| Formula | System | Method | Remark | NN distance around Rh [Å] |
|---|---|---|---|---|
| added rhodium atom in amorphous SiOₓ at x = 1.75 | charge state q = -1, lowest-energy site per supercell, averaged over supercells | r2SCAN meta-GGA | this method missed its lab check; the glass is a bond-switching model | 2.17 |
| an extra Rh atom in amorphous TiSi2O6 | charge +3, mean over cells' lowest sites | r2SCAN meta-GGA | this method missed its lab check; a learned potential made the glass | 1.95 |